Simulation summary

ZrWC (No. 6) | DFT (PBEsol) | E$_{form}$ 0.0 eV atom⁻¹
SnCdO2 (P4/nmm) | r2SCAN+D3(BJ) (remark: doubtful: it includes the strain energy of another functional's geometry) | E$_{form}$ -1.2 eV atom⁻¹
Y$_{2}$ScAlN$_{4}$ (No. 8) | r2SCAN meta-GGA | E$_{form}$ -1.7 eV atom⁻¹
Zn$_{2}$As$_{2}$O$_{7}$ (No. 12) | DFT (PBE) | E$_{form}$ -1.2 eV atom⁻¹
TaWMo$_{2}$N$_{4}$ (No. 156) | PET-OMat-S (machine-learned potential) | E$_{form}$ -0.5 eV atom⁻¹
Nb2CIn MAX phase (P63/mmc) | DFT-LDA (remark: doubtful: it includes the strain energy of another functional's geometry) | E$_{form}$ -0.5 eV atom⁻¹
LuSi (No. 63) | r2SCAN+D4 (remark: doubtful: it includes the strain energy of another functional's geometry) | E$_{form}$ -0.9 eV atom⁻¹
ScIn2GaO6 (R3) | vdW-DF2 (remark: doubtful: it includes the strain energy of another functional's geometry) | E$_{form}$ -2.3 eV atom⁻¹